DFT results

Task: estimate the transition-state theory on r2SCAN+rVV10 result for one Kr atom in amorphous-phase GeS2 (at one cell's bottleneck, in a ring of 12 Ge and 12 S atoms, centred 2.74 Å from the nearest atom of the undisturbed glass, closest contact Kr to S 3.21 Å) (remark: not checked against measurements; a learned potential made the glass; uncertain by an order of magnitude or more; a real film may be far more permeable).
Answer: log10(P in mol/m/s/Pa) for the given cell, dilute-gas regime, 25 °C -19.7, log10(P in mol/m/s/Pa) for the given cell, dilute-gas regime, 200 °C -17.5 and log10(P in mol/m/s/Pa) for the given cell, dilute-gas regime, 400 °C -16.4